Simulation summary

Calculations on a Ru substitutional on Co (site 2 of 3) in YbCo₃ (space group R3̄m, rhombohedral) (doped with 11.1% ruthenium) with PBEsol+SOC (remark: 4f moments left out) yield a mean density of states in a window of roughly ±0.4 eV centred on EF of 1.313 states/eV per atom, a net spin magnetisation per cell of 10.72 μ_B, a maximum site-projected spin moment of 1.634 μ_B and a largest orbital moment magnitude on any atom of 0.132 μ_B. Calculations on a Li substitutional on vanadium (12-fold site) in V₃B₂ (space group P4/mbm, tetragonal) (1 of 18 replaced) with HSE yield a mean density of states in a window of roughly ±0.4 eV centred on EF of 0.289 states/eV per atom. With GGA-PBEsol, we obtain for a Sr substitutional on Ca in CaCo₂As₂ (space group Cmme, orthorhombic) (1 of 6 replaced) a mean density of states in a window of roughly ±0.4 eV centred on EF of 0.713 states/eV per atom, a spin polarization ratio near the Fermi energy of 5.28 %, a net spin magnetisation per cell of 3.053 μ_B and a maximum site-projected spin moment of 0.560 μ_B. With GGA-PBEsol, we obtain for V₃W₃Mo (space group P1̄, triclinic) a mean density of states in a window of roughly ±0.4 eV centred on EF of 0.710 states/eV per atom, an arithmetic mean of the Voigt and Reuss shear moduli of 96.22 GPa, an aggregate Young's modulus Y (VRH) of 257.3 GPa, a polycrystalline Poisson's ratio ν (Hill average) of 0.337, a vL (polycrystal) of 5.458 km s⁻¹ and a transverse acoustic velocity vT in polycrystalline form of 2.707 km s⁻¹. With r²SCAN, we obtain for Ga substituting for Ge (4-fold site) in MnCo4Ge6 (space group I-42m) (1 in 18) a mean density of states in a window of roughly ±0.4 eV centred on EF of 0.309 states/eV per atom, a spin polarization ratio near the Fermi energy of -6.14 %, a net spin magnetisation per cell of 15.02 μ_B and a maximum site-projected spin moment of 4.389 μ_B. Calculations on PtPb₃Bi (space group P4₂/mnm, tetragonal) with SCAN+rVV10 yield a mean density of states in a window of roughly ±0.4 eV centred on EF of 0.418 states/eV per atom. Calculations on a Ti substitutional on Zr (site 3 of 3) in Zr₁₀Ga₆C (space group P3̄1m, trigonal) (doped with 10% titanium) with r²SCAN+SOC yield a mean density of states in a window of roughly ±0.4 eV centred on EF of 0.754 states/eV per atom. With HISS, we obtain for rutile ruthenia a mean density of states in a window of roughly ±0.4 eV centred on EF of 0.092 states/eV per atom. Calculations on a neutral Ir-site vacancy in W₂Ru₃Ir₃ (space group P6̄m2, hexagonal) (24-atom simulation cell) with r²SCAN yield a mean density of states in a window of roughly ±0.4 eV centred on EF of 0.634 states/eV per atom. Calculations on Cu3In2 (space group P-3m1) with r²SCAN+D3(BJ)-ATM+SOC yield a mean density of states in a window of roughly ±0.4 eV centred on EF of 0.221 states/eV per atom. With GAM, we obtain for Y₄HfN₅ (space group I4/m, tetragonal) a mean density of states in a window of roughly ±0.4 eV centred on EF of 0.145 states/eV per atom. With GGA-PBEsol, we obtain for Nb₂WTiO₈ (space group Cmmm, orthorhombic) a mean density of states in a window of roughly ±0.4 eV centred on EF of 0.492 states/eV per atom. Calculations on Sc substituting for Hf (6-fold site) in Hf3Co4Ge2Si2 (space group C2/m) (1 in 9) with GGA-PBEsol yield a mean density of states in a window of roughly ±0.4 eV centred on EF of 0.649 states/eV per atom. With HSE, we obtain for a neutral Y vacancy in YHfNi (space group P4/nmm) (24-atom cell) a mean density of states in a window of roughly ±0.4 eV centred on EF of 0.736 states/eV per atom. Calculations on La2AuSb4 (space group P-4m2) with MS0 yield a mean density of states in a window of roughly ±0.4 eV centred on EF of 0.424 states/eV per atom. With GGA-PBEsol, we obtain for Cu₄MnTe₂Se₂ (space group C2, monoclinic) a mean density of states in a window of roughly ±0.4 eV centred on EF of 0.415 states/eV per atom, a spin polarization ratio near the Fermi energy of 50.15 %, a maximum site-projected spin moment of 3.324 μ_B and an energy relative to the composition-weighted average of Cu₄MnSe₄ and Cu₄MnTe₄ in their I4̄2m forms of 3.363 meV/atom. Calculations on a neutral Nb-site vacancy (14-fold site) in Nb₄Mn₅Al (space group P4/mmm, tetragonal) (40-atom simulation cell) with GGA-PBEsol yield a mean density of states in a window of roughly ±0.4 eV centred on EF of 0.816 states/eV per atom, a spin polarization ratio near the Fermi energy of -30.63 %, a net spin magnetisation per cell of 10.82 μ_B and a maximum site-projected spin moment of 2.147 μ_B. With r²SCAN+rVV10, we obtain for a sheet of PtPdTe3S a mean density of states in a window of roughly ±0.4 eV centred on EF of 0.452 states/eV per atom. Calculations on a neutral Zr-on-Fe antisite defect (next to 4 Fe and 6 Ga) in ZrFe₅Ga₇ (space group Cm, monoclinic) (26-atom simulation cell) with GGA-PBEsol yield a mean density of states in a window of roughly ±0.4 eV centred on EF of 0.638 states/eV per atom, a spin polarization ratio near the Fermi energy of -21.39 %, a net spin magnetisation per cell of 12.03 μ_B and a maximum site-projected spin moment of 1.855 μ_B. With r²SCAN, we obtain for a neutral Ti-site vacancy in TiPdNiAl (space group F4̄3m, cubic) (32-atom simulation cell) a mean density of states in a window of roughly ±0.4 eV centred on EF of 0.634 states/eV per atom. Calculations on a sheet of Co2AsTe2 with r²SCAN+SOC yield a mean density of states in a window of roughly ±0.4 eV centred on EF of 0.466 states/eV per atom. Calculations on a Ta substitutional on Rh in CsCl-type RhIn (space group Pm3̄m, cubic) (1 of 16 replaced) with WC yield a mean density of states in a window of roughly ±0.4 eV centred on EF of 0.543 states/eV per atom. With vdW-DF3-opt2, we obtain for Ba₂La₄As₃N₂ (space group I4/mmm, tetragonal) a mean density of states in a window of roughly ±0.4 eV centred on EF of 0.266 states/eV per atom. With HSE, we obtain for a (112̄0)-oriented surface of Sc₂AsTe (space group P6₃/mmc, hexagonal) (9.8 Å slab) a mean density of states in a window of roughly ±0.4 eV centred on EF of 0.372 states/eV per atom.